At the r2SCAN+U level, Ca4MnO5 [I4/m] shows a band gap pressure coefficient of -29.1 meV/GPa, a calculated band gap volume deformation potential of 3.58 eV, a calculated logarithmic volume derivative of the minimum direct bandgap of 3.60 eV, a normalized volume derivative of the magnetic moment, (V/M)(dM/dV) of 0.04 and a modulus of hydrostatic compression of 123 GPa.